Simulation summary

r²SCAN+rVV10 gives a surface Ge atom (bonded to 3 Ge, and to O of the adsorbate; 1.7 Å below the adsorbate-free surface's top heavy atom) beside reacted CO (turned into CHO2 (with OH from the slab, on Ge)) on Ge(100)-2×1 surface saturated with H–Ge–Ge–OH dimers, all oriented the same way within a row (adsorption density 0.78 nm⁻²) (remark: other products may be lower) a shortest Ge–Ge bond length of 2.44 Å, a maximum Ge–Ge bond length of 2.50 Å and a distance from surface Ge to the bonded O atom of the adsorbate of 1.88 Å.